DFT results

WC-type molybdenum mononitride by LDA → DOS within ~0.4 eV of E_F 0.553 states/eV per atom
AuPd [Pmma], on the lattice of AuAg by r2SCAN → DOS within ~0.4 eV of E_F 0.805 states/eV per atom, direction-averaged Drude plasma frequency 5.264 eV, bulk resistivity × MFP, directional mean 11.84 10⁻¹⁶ Ω m²
Zr8Pt2AgAu [I4/mmm] by r2SCAN → DOS within ~0.4 eV of E_F 0.593 states/eV per atom
HfZrTiTe5S [P1] by r2SCAN+D3(BJ) → DOS within ~0.4 eV of E_F 0.347 states/eV per atom, ω_max(Γ) of the simulation cell 290.8 cm⁻¹, mixing enthalpy with respect to R3 HfZrTiS6 and R3 HfZrTiTe6 8.582 meV atom⁻¹
ordered NbNiSi0.25Ge0.75 [I4mm] by PBEsol → DOS within ~0.4 eV of E_F 0.716 states/eV per atom, arithmetic mean of the Voigt and Reuss shear moduli 90.07 GPa, VRH Young's modulus 236.1 GPa, ω_max(Γ) of the simulation cell 400.5 cm⁻¹, mixing enthalpy with respect to P4/nmm NbNiSi and P4/nmm NbNiGe 1.109 meV atom⁻¹, Voigt-Reuss-Hill Poisson ratio ν_VRH 0.311
Ti4VCo [P4/mmm] by PBEsol → DOS within ~0.4 eV of E_F 1.580 states/eV per atom, ω_max(Γ) of the simulation cell 284.7 cm⁻¹
Fe3GaSi2 [P6/mmm] by TM → DOS within ~0.4 eV of E_F 0.443 states/eV per atom, highest spin magnetic moment among all atomic sites 1.636 Bohr magnetons
CaAu5 [F-43m] by PBEsol → DOS within ~0.4 eV of E_F 0.348 states/eV per atom
Ti4Zr4Bi3Sb [Amm2] by LDA → DOS within ~0.4 eV of E_F 1.084 states/eV per atom
ordered NbS0.75Se1.25 [P3m1] by SCAN+rVV10 → DOS within ~0.4 eV of E_F 0.698 states/eV per atom
Nb6C2ON3 [Cm], +2.4% biaxial strain in the (001) plane, other dimensions held by MS-PBEl → DOS within ~0.4 eV of E_F 0.156 states/eV per atom
Y6Ge3Se2S [C2/m] by OFR2 → DOS within ~0.4 eV of E_F 0.248 states/eV per atom
Sc3Co6AlIn2 [C2/m] by PBEsol → DOS within ~0.4 eV of E_F 0.487 states/eV per atom, arithmetic mean of the Voigt and Reuss shear moduli 74.01 GPa, VRH Young's modulus 190.6 GPa, Voigt-Reuss-Hill Poisson ratio ν_VRH 0.288, polycrystalline longitudinal sound velocity 5.773 km s⁻¹, transverse sound velocity v_t of the polycrystalline aggregate 3.150 km s⁻¹
TaNb3W2Mo2 [I4mm] by WC → DOS within ~0.4 eV of E_F 0.712 states/eV per atom
Li2HfZn3 [P4/mmm] by OFR2 → DOS within ~0.4 eV of E_F 0.482 states/eV per atom
NiIn2 [I4/mcm] by LDA → DOS within ~0.4 eV of E_F 0.471 states/eV per atom
Sc3Ru2Ni [P4/mmm] by PBEsol+SOC → DOS within ~0.4 eV of E_F 0.585 states/eV per atom
V2FeW [P4/mmm] by LDA → DOS within ~0.4 eV of E_F 0.907 states/eV per atom, mixing enthalpy with respect to Pm-3m VW and Pm-3m VFe 30.18 meV atom⁻¹
B2 TiRu [Pm-3m] by r2SCAN-L → DOS within ~0.4 eV of E_F 0.287 states/eV per atom
Sc3HfZr2Ir6 [C2/m] by PBEsol → DOS within ~0.4 eV of E_F 0.564 states/eV per atom, arithmetic mean of the Voigt and Reuss shear moduli 72.71 GPa, VRH Young's modulus 194.4 GPa, ω_max(Γ) of the simulation cell 276.0 cm⁻¹, mixing enthalpy with respect to Cmmm ScHfIr2 and Cmmm ScZrIr2 0.449 meV atom⁻¹, Voigt-Reuss-Hill Poisson ratio ν_VRH 0.337
In2CuO4 [P4/ncc] by PBEsol (remark: not the ground state) → DOS within ~0.4 eV of E_F 0.156 states/eV per atom, degree of spin polarisation around E_F 50.28 %, highest spin magnetic moment among all atomic sites 0.534 Bohr magnetons
Ag2TiInO4 [C2/m], on the lattice of Ag2CrInO4 by N12 → DOS within ~0.4 eV of E_F 0.449 states/eV per atom, highest spin magnetic moment among all atomic sites 0.200 Bohr magnetons
TaMoPd10 [C2/m] by LDA → DOS within ~0.4 eV of E_F 0.741 states/eV per atom
NbCr2C2N [Amm2] by HSE06 → DOS within ~0.4 eV of E_F 0.181 states/eV per atom